Simulation summary

Pt8La2P (space group Cm, #8), neutral Pt vacancy (site 1 of 5), 33-atom cell by HISS => electronic DOS in a window of about ±0.4 eV centered on the Fermi energy 0.330 states/eV per atom
TiNi2Cu (space group P4/mmm), neutral Ni-on-Cu antisite, 32-atom cell by r2SCAN meta-GGA => electronic DOS in a window of about ±0.4 eV centered on the Fermi energy 0.447 states/eV per atom